silicon (Si), Se substitutional neighboring a Zn substitutional, charge 0, atom: Zn with 3 Si at 2.33 Å and 1 Se at 2.63 Å, part of the defect
functional: PBEsol ΔSCF on r²SCAN geometries
remark: such values missed their lab check, which had only other elements; one k-point can split like atoms by about 0.3 eV
Zn 2p XPS chemical shift vs. Zn on the Si site (q = -2): 0.92 eV

amorphous phase of In-Ga-Zn-O with 1:1:4 cation stoichiometry, Zn atom (neighbours O at 1.91, 1.96, 1.96 and 2.15 Å; nearest metal Zn at 2.87 Å; 2.56 Å from the defect) at interstitial H (charge +1; as a hydroxyl; nearest metals Zn at 2.5 Å, Zn at 2.5 Å, Zn at 2.6 Å, Zn at 2.7 Å and Ga at 3.2 Å)
functional: LAK ΔSCF on r²SCAN geometries
remark: not checked against measurements; a learned potential made the glass; without the cell's charged background, about 0.2 eV higher per unit of positive charge
Zn 2p core-level binding energy shift relative to the Zn average in the defect-free film: 0.35 eV